compound; functional; remark; Schottky barrier height for electrons [eV]; Schottky barrier height for holes [eV]
BAs (110)–Ru interface; r²SCAN with HSE06 band edges; "this method failed a lab check: a barrier's change between two contacts on one III–V crystal; this method failed a lab check: a barrier's change between two nitrides or other such compounds on Si or Ge"; 1.26; 0.50